Simulation summary

When zincblende CdS (F-43m) (under uniaxial strain of +3% in the [001] direction, other dimensions fixed) is calculated with GGA-PBEsol, the lowest optical phonon at the zone centre (negative if imaginary) is 219.8 cm⁻¹.
When CoNi3Si6Ti2 (Amm2) is calculated with GGA-PBE, the lowest optical phonon at the zone centre (negative if imaginary) is 94.95 cm⁻¹.
When Al2As3In4Sb3 (Amm2) (under 3 GPa) is calculated with AM05, the calculated band gap is 0.00 eV.
We ran GGA-PBEsol on FeMnNi (P3m1) and found that its volume is 10.2 Å³ per atom.